Computed values

* cleavage of fluorine from surface-bound SiF₂N(CH₃)₂, with SiFN(CH₃)₂ and F both staying adsorbed, on C54-TiSi₂(111) terminated by silicon: r²SCAN+rVV10//rev-vdW-DF2 (remark: the same calculation in rev-vdW-DF2 missed its lab check) reaction barrier measured from the adsorbed reactant 0.94 eV